A gallium-for-silicon substitution next to hydrogen at an interstitial site in alpha-quartz SiO₂ [P3₂21, trigonal] (spin-polarized, total moment 1 μB at charge state -1 and 0 μB at charge state -2, not the lowest-energy structure but a metastable one at charge state -2) was studied in DD-r2SCAN (remark: it has rearranged away from the named sites; one charge is never the lowest (negative U); the pair isn't bound at some charges; such values missed their lab check), where its vertical photoionization energy (electron release from charge -2) equals 4.47 eV and its vertical emission energy if radiative (hole capture at charge -2) equals 6.11 eV.
1.85 at.% Te-substituted Ge (Fd-3m, impurity density 8.1×10²⁰ cm⁻³) (periodically doped with neutral impurities, r2SCAN cell parameters from before doping, excluding SOC, CB edge read at the L point) was studied in LAK on r2SCAN geometries (remark: the same calculation in HSE06 missed its lab check), where its rise of the absorption edge (undoped host with as many electrons in rigid bands) equals 0.532 eV, its optical effective mass (undoped host with as many electrons in rigid bands) equals 0.225 m_e and its unscreened plasma energy (undoped host with as many electrons in rigid bands) equals 3.15 eV.
the reaction cyclo[CCHCH(O)CHCHCH]* → CHCHCHCCHCHO* on Ir(111) was studied in rev-vdW-DF2 (remark: this method missed its lab check), where its activation barrier from the adsorbed reactant equals 1.04 eV.
Within PW6B95-D3(BJ)//ωB97X-D3(BJ), the gas-phase reaction SiCl3(CH2CH2CH3) + Si(OCH3)(OSiH3)3 → SiCl2(OCH3)(CH2CH2CH3) + SiCl(OSiH3)3 (second reactant: a molecular model of a methoxy group; surface modeled: silica) (remark: not checked against measurements; part of the path wasn't followed, so the barrier may be higher) is found to have an activation enthalpy at 298 K (from separated reactants, singlet path) of 81.1 kJ/mol.
Within r2SCAN+rVV10//rev-vdW-DF2, the reaction Ru(cymene)(chd)* → Ru(cyclo[C(C(CH3)2)CHCHC(CH3)CHCH])(chd)* + H* on Ru(0001) precovered with 0.6 cymene per nm² (1.59 nm² cell, chd: 1,3-cyclohexadiene, cymene: p-cymene) (remark: the same calculation in rev-vdW-DF2 missed its lab check on clean surfaces' barriers) is found to have an activation barrier from the adsorbed reactant of 0.25 eV and an energy of the transition state less that on the clean surface, both relative to the gas of 0.40 eV.
The reaction O-H* + Mo(NtBu)2(NMe2)2 → O-Mo(NtBu)(NHtBu)(NMe2)2* (Mo(NtBu)2(NMe2)2 = bis(tert-butylimido)bis(dimethylamido)molybdenum) on amorphous MoO3 with 4.1 OH per nm² (a model of molybdenum's native oxide) (1.46 nm² cell) was studied in optB88-vdW//r2SCAN+rVV10 (remark: r2SCAN+rVV10 missed its lab check on barriers; a lower path may exist; an electron probably moves on adsorption; its electronic state is in doubt; one patch of a glass that a learned potential made; the adsorbed molecule is an ion), where its activation barrier (from the adsorbed state) equals 0.39 eV.
Within RPBE//rev-vdW-DF2, Pd₅Al₃ intermetallic [Pbam, orthorhombic] (remark: not checked against measurements; counts from a falsely ferromagnetic state of an element) is found to have a harmonic free energy of formation at 200 °C of -0.824 eV/atom, a harmonic free energy of formation at 300 °C of -0.824 eV/atom and a harmonic free energy of formation at 400 °C of -0.824 eV/atom.
The reaction MoO2Cl2 → MoOCl2* + O* at a full inhibitor layer of acetylacetone (enol) (bound by Hacac → C5H7O2* + ½ H2; 2.7 per nm²), less one molecule per cell, on clean Co(0001) (1.47 nm² supercell, gas pressure 10 Pa) was studied in transition-state theory on r2SCAN+rVV10 (remark: not checked against measurements; from a constrained structure, not a true saddle; the product can fall back, so it assumes a further step that takes 1 s; with estimated vibrations), where its log10 of the net rate per site in s⁻¹, ignoring competing reactions (250 °C) equals -4.3, its log10 of the net rate per site in s⁻¹, ignoring competing reactions (400 °C) equals -3.4 and its log10 of the net rate per site in s⁻¹, ignoring competing reactions (550 °C) equals -2.8.
polar orthorhombic (Pca21) ZrO2 with Y on 6.25% of the cation sites and Ta on 6.25% of the cation sites (stress-free, one quasi-random Zr28Y2Ta2O64 cell, lowest unconstrained path found for polarization reversal in 32 formula units) was studied in HSE06 on r2SCAN+rVV10 geometries, where its computed band gap (at the transition state) equals 5.4 eV.
Within r2SCAN, a hafnium-for-gallium substitution in wurtzite GaN (charge +1, atom: Ga with 4 N at 1.94 to 1.97 Å, 3.3 Å from the defect) is found to have a Bader charge of Ga (ground state) of 1.61 e and a change in the Bader charge of Ga (from the perfect crystal) of 0.00 e.
The reaction Si-N + H2O → Si-OH + H-N of one molecule with one Si-N bond in amorphous hydrogenated silicon-rich nitride (SiN:H) with 13 atomic percent hydrogen (simulation cell Si₅₂N₅₆H₁₆) (at one 1.75 Å bond picked as typical, with the attacked Si bonded to 1 H and 3 N, and the leaving N to 3 Si at angles of 108° and 125° to the bond, at the transition state) was studied in r2SCAN+rVV10 (remark: the glass is a bond-switching model; the attacked bond doesn't fully break), where its Bader charge of the attacked Si equals 3.04 e, its Bader charge of the leaving N equals -2.18 e, its Bader charge of the molecule's O equals -1.35 e and its Bader charge of the transferred H equals 0.54 e.
Bis(cyclopentadienyl)dihydridomolybdenum adsorbed on a full inhibitor layer of acetylacetone (enol) (bound by Hacac + NH2* → C5H7O2* + NH3; 3.4 per nm²) on amorphous Si₃N₄ with 4.3 NH₂ and 4.3 NH per 100 Å² of surface (1.16 nm² supercell, gas pressure 10 Pa) was studied in transition-state theory on rev-vdW-DF2//r2SCAN+rVV10 (remark: not checked against measurements; one patch of a glass that a learned potential made; the slab has a lower form; with estimated vibrations), where its log10 of the equilibrium fractional coverage by the intact molecule, ignoring reactions (250 °C) equals -8.2.
The band of the antisymmetric deformation of CH3 bonded to N (the higher in wavenumber of 2 such; one mode per cell) at the reacting site after the step Si-H* + Hf(NEtMe)4 → Si-NEtMe* + HfH(NEtMe)3 on Si(100)-(2×1) with the dangling bond of each dimer atom saturated by H (A_cell = 1.2 nm²) was studied in rev-vdW-DF2 (remark: not checked against measurements; the product may have lower forms), where its infrared intensity (per cell, field normal to the surface) equals 0.1 km/mol.
Within r2SCAN+rVV10, SiMe3(OMe) adsorbed on amorphous HfO2 with 6.7 OH per nm² (non-dissociative adsorption, θ = 0.84 nm⁻²) (remark: one small patch, and a learned potential made the glass) is found to have a deformation energy of the surface of 0.22 eV, a deformation energy of the adsorbate of 0.13 eV, an interaction energy of the deformed adsorbate and surface of -1.63 eV and a nonlocal dispersion term of the adsorption energy of -0.60 eV.
Within ωB97X-D3(BJ), the gas-phase abstraction Ni(tmeda)Cl2 + OH → Ni(CH3N(CH3)CH2CHN(CH3)CH3)Cl2 + H2O (tmeda: tetramethylethylenediamine) (remark: spin-contaminated) is found to have a reaction entropy at 298 K and 1 bar of 23.3 J/(mol K) and a zero-point contribution to the reaction enthalpy of -3.0 kJ/mol.
Pca2₁ ZrO₂ with 6.25% Al on cation sites, compensated by vacancies on 1.56% of O sites (one Zr₃₀Al₂O₆₃ quasi-random supercell as a single-domain (111) film, equibiaxial strain of +2%, Voigt axes set with 1 on the long axis and 3 on the polarization vector counted from the fluorite structure) was studied in r2SCAN+rVV10 (remark: not checked against measurements; the polar phase is strongly distorted; functionals disagree widely), where its piezoelectric constant d33,f of a clamped film (along its normal) equals 1.60 pm/V.
Within RPBE//r2SCAN+rVV10, the reaction Mg(TMEDA)* + 2 Cl* → Mg vacancy + MgCl2(TMEDA)(g) (TMEDA = tetramethylethylenediamine) at a top Mg atom (originally bonded to 5 Cl) on MgCl2(10-14) (1.56 nm² cell) (remark: not checked against measurements) is found to have a desorption energy of the etch product of 0.53 eV.
Within r2SCAN+rVV10, Mg-Ti co-doped wurtzite AlN with 25% Mg and 25% Ti on the cation sites (zero pressure, one Al₂₄Mg₁₂Ti₁₂N₄₈ SQS, single-domain state) (remark: not checked against measurements) is found to have a piezoelectric constant e33 of 2.08 C/m², a piezoelectric constant e31 of -0.58 C/m², a piezoelectric constant e15 of -0.19 C/m² and a piezoelectric constant e31,f of a clamped film of -1.82 C/m².
the gas-phase dissociative ionization e⁻ + GaF3(py) → GaF2(py)⁺ + F + 2 e⁻ (py: pyridine) was studied in PBE0-D3(BJ)//ωB97X-D3(BJ) (remark: not checked against measurements), where its thermochemical threshold energy at 0 K equals 11.89 eV.
Within rev-vdW-DF2, cleavage of iodine from surface-bound SiI₄, with SiI₃ and I both staying adsorbed, on NiSi₂(111) terminated by silicon (remark: this method missed its lab check) is found to have an energy of the transition state relative to the gas-phase reactant of -0.88 eV.
Within ωB97M-V/C-PCM//B3LYP-D4 with no outer waters, the anation of [Ga(H₂O)₆]³⁺ by C₃H₃N₂⁻ in aqueous medium to yield [Ga(C₃H₄N₂)(OH)(H₂O)₄]²⁺ and H₂O (ligand, in any protonation state: pyrazole) (remark: the same calculation in ωB97M-V/SMD missed its lab check) is found to have a log10 of the binding constant at 25 °C of 35.4.
A Ga atom (bonded to 5 O; 3.60 Å from the defect) at interstitial H (charge -1; as H on metal; nearest metals Zn at 1.7 Å, In at 1.9 Å, Ga at 3.1 Å, Ga at 3.4 Å and Zn at 3.4 Å) in amorphous InGaZnO4 of low density (5.53 g/cm³) was studied in HSE06 on r2SCAN geometries (remark: such values missed their lab check; a learned potential made the glass; usually not the lowest form at this charge), where its quadrupole coupling C_Q of ⁷¹Ga equals 8.6 MHz.
An O atom (in CO; bonded to C) of the adsorbed product of the step Ru(dmbd)(CO)3 → Ru(dmbd)(CO)2* + CO* (dmbd = 2,3-dimethylbutadiene) on clean Pt(111) (adsorbate coverage of 0.94 per nm²) was studied in PBEsol ΔSCF on r2SCAN+rVV10 geometries (remark: its lab check passed, but had no case like this; the program warned about the relaxation's electronic state; the product may have lower forms), where its core-level O 1s binding energy (from the Fermi level, calibrated to one measured line) equals 530.51 eV.
the gas-phase ion-pair formation e⁻ + Al(CH2Ph)Cl2 → AlCl2⁻ + CH2Ph⁺ + e⁻ was studied in r2SCAN-D4//ωB97X-D3(BJ) (remark: not checked against measurements), where its thermochemical threshold energy at 0 K equals 7.98 eV.
An O atom (neighbours Ga at 1.80 Å (which has 4 O), Ga at 1.85 Å (4 O); 2.67 Å from the defect) at an O vacancy (charge +1; the missing O was bonded to 3 Ga; nearest metals Ga at 1.5 Å, Ga at 1.8 Å, Ga at 2.3 Å, Ga at 3.2 Å and Ga at 3.3 Å) in amorphous Ga2O3 was studied in HSE06 on r2SCAN geometries (remark: a learned potential made the glass; this form is never the stable one in HSE06), where its net s spin on the atom (in its PAW sphere) equals 0.005 electrons and its net p spin on the atom (in its PAW sphere) equals 0.106 electrons.
Within PBE0-D3(BJ)//ωB97X-D3(BJ), the gas-phase dissociation Ge(vinyl)4 → Ge(vinyl)3 + C2H3 (remark: not checked against measurements) is found to have a bond dissociation energy at 0 K of 3.49 eV.
Within optB88-vdW//rev-vdW-DF2, H atom transfer from adsorbed CH₃N to the Si-terminated (112) surface of tetragonal MoSi₂, leaving CH₂N* (remark: not checked against measurements) is found to have a reaction energy (each species adsorbed separately) of 0.24 eV.
Within PBEsol, the band of the rock of CH2 bonded to C and N (mixed with the rock of CH3 bonded to C; rock of CH3 bonded to N; the higher in wavenumber of 2 such; 2 modes per cell) at the reacting site after the step Ge-H* + Hf(NEtMe)4 → Ge-Hf(NEtMe)3* + HNEtMe on Ge(100)-(2×1), with one H on each dimer atom (1.3 nm² cell) (remark: not checked against measurements; the product may have lower forms; rough, from few k-points) is found to have an infrared intensity (per cell, summed over both in-plane directions) of 5.7 km/mol.
Within PBEsol, Ba3Al2Ge2 [Immm] (r2SCAN structure, axes a < b < c) is found to have a mean Fermi velocity of 3.64 ×10⁵ m/s.
Within r2SCAN+rVV10, TiO₂(101) (anatase, initially bare) after HF adsorption to a surface coverage of 3.4 per square nanometer (A = 1.16 nm² per surface cell) (remark: a rebuilt layer, which a real surface needn't reach; from a provisional projection) is found to have a mean ICOHP of the intact back bonds to O before the modification (surface Ti bonded to 1 F of the added atoms) of -4.44 eV and a mean ICOHP of the intact back bonds to O after the modification (surface Ti bonded to 1 F of the added atoms) of -4.03 eV.
Within PBEsol, a CuInP2S6-type monolayer of CuInP2S6 (at +1% biaxial strain, relaxed from a polar start, dipole pointing up) (remark: not checked against measurements) is found to have a lattice constant of 6.109 Å, a thickness between its outer atomic planes of 3.34 Å, an out-of-plane 2D polarization (positive upward) of 3.760 pC/m, an electrostatic potential step (vacuum above minus below) of 0.425 V and a mean in-plane 2D stress (positive if tensile) of 0.85 N/m.
Within RPBE on rescaled r2SCAN geometries, an isolated [100] wire in vacuum, 0.57 nm in diameter, of Ag [Fm-3m, cubic] (6 atoms/cell, 300 K, I ∥ wire axis) (remark: not checked against measurements; very sensitive to the Fermi level) is found to have a ballistic conductance of 2.25 G₀, a ballistic conductance per cross-sectional area of 0.656 ×10¹⁵ S/m², a ratio to the bulk's ballistic conductance per area of 0.798 and a ratio to the bulk's conductivity (at the same constant relaxation time) of 0.619.